a wurtzite Al0.86B0.14N(0001) film sandwiched between N-terminated VN(111) electrodes under short-circuit conditions (8 cation planes thick, ordered alloy with zigzag chains of the rarer cation, rock-salt VN strained to fit the film, single domain, at the interface that the polarization points toward) was studied in r2SCAN+rVV10 (remark: not checked against measurements; an electrode reconstructed; an interface reacted), where its number of contacts from film Al to electrode N, normalized by interface area equals 12.6 per nm², its shortest Al(film)–N(electrode) distance equals 1.91 angstrom, its avg. contact length, film Al to electrode N equals 1.99 angstrom, its number of contacts from film Al to electrode V, normalized by interface area equals 16.1 per nm², its shortest Al(film)–V(electrode) distance equals 2.92 angstrom and its interatomic distance averaged over Al(film)···V(electrode) contacts equals 3.11 angstrom.